DFT results

ωB97X-D3(BJ) run on the gas-phase protolysis Pt(MeCp)(CH3)(NH2)2 + NH3 → Pt(MeCp)(NH2)3 + CH4 (remark: a ground state's spin is unsure) finished: length of the newly formed Pt–N bond in the first product = 2.01 Å, Mayer bond order between the newly bonded Pt and N atoms in the first product = 0.87, first product's Hirshfeld charge on platinum = 0.58 e